{"compound": "Y₂PdAg", "space_group": "P4/mmm, no. 123", "system": "neutral Pd antisite on the Y site (Pd_Y), 32-atom cell", "method": "r2SCAN", "density of states within about 0.4 eV of the Fermi level [states/eV per atom]": 0.634}